Simulation summary

MACE-MPA-0 (machine-learned potential) run on HgMnS₂ in P3m1, trigonal, in the HgZnS₂ lattice finished: wavenumber of the lowest-lying optical phonon at the Brillouin zone centre (negative if imaginary) = 34.81 cm-1